Simulation summary

| compound | symmetry | system | experiment | theory | theoretical band gap [eV] |
|---|---|---|---|---|---|
| orthorhombic platinum monogermanide | - | -1.5% (100) biaxial strain | unstrained PtGe (B31, Pnma): band gap 0 eV (a metal, no gap) | HSE12s+SOC | 0.00 |
| W3Rh5 | Amm2 | under 6 GPa pressure | - | DFT (LDA) | 0.00 |
| Pb3GeSe4 | R-3m | - | - | DFT-HSE06 | 0.45 |
| InYAuAg | F-43m | - | - | HSEsol | 0.00 |
| chalcopyrite AgAlSe2 | I-42d | - | band gap 2.55 eV (chalcopyrite) | DFT-HSE06 | 2.33 |
| RhNiAl2 | Cm | - | - | DFT-HSE06 | 0.00 |
| InAlB2P4 | Pmm2 | - | - | DFT-PBEsol | 0.31 |
| TiIrCuGa | F-43m | - | - | DFT-PBEsol | 0.00 |
| MgCu2GeTe4 | I-42m | - | - | B1WC | 0.93 |
| tin sesquioxide | C2/m | +2% (001) biaxial strain | - | evGW0@r2SCAN | 2.71 |
| CaMgTl2BrCl5 | P1 | at 1 GPa | - | DFT-HSE06 | 4.61 |
| yttrium oxide | Pbcn | - | Y2O3 (Ia-3): band gap 5.5 eV | DFT (LDA) | 4.19 |
| C15 NbCr2 | Fd-3m | [001] axis strained uniaxially by +0.8% | - | LAK | 0.00 |
| YPdHgGe2 | I-4m2 | in the YPdZnGe2 lattice | - | DFT-PBEsol | 0.00 |
| AlIn2As3 | P6322 | - | - | DFT-HSE06 | 0.00 |
| LT-TiPtGe | - | [110] axis strained uniaxially by +1.5% | - | WC | 0.83 |
| Ag2Hg2P2Se3S5 | P1 | - | - | r2SCAN+SOC | 1.54 |
| Na2LiRhCl6 | R3 | [0001] axis strained uniaxially by +0.8% | - | DFT-HSE06 | 3.72 |
| Fr2K2OBr2 | I4/mmm | - | - | DFT-PBEsol | 1.09 |
| SrLaAg2P2 | P-3m1 | - | - | vdW-DF2 | 0.00 |
| Al3B2As5 | Imm2 | +3% (100) biaxial strain | - | DFT-HSE06 | 1.16 |
| La2AgAuIn2Ga4 | C2 | +0.8% (001) biaxial strain | - | HSEsol+SOC | 0.00 |
| AgGa2BiTe2 | I-4m2 | - | - | DFT-r2SCAN | 0.00 |
| Co5Al4Ge | P4/mmm | [001] axis strained uniaxially by +1% | - | r2SCAN+SOC | 0.00 |